formula  space group  system  theory  formation energy [eV]
Mg2STe  R3m, No. 160  neutral magnesium vacancy (V_Mg) (next to 3 S and 1 Te), 64-atom cell, μi = μi(pure element)  PBEsol  4.06
LiMoS2  P-1, No. 2  neutral sulfur vacancy (V_S) (site 2 of 4), 32-atom cell, μi = μi(pure element)  r²SCAN+rVV10  4.22